Calculated properties

* HfSSe in P6₃mc: optB88-vdW (remark: doubtful: it includes the strain energy of another functional's geometry) ΔEf -1.45 eV/atom
* CrNb₃C₂N₂ in P3m1: DFT-PBEsol ΔEf -0.64 eV/atom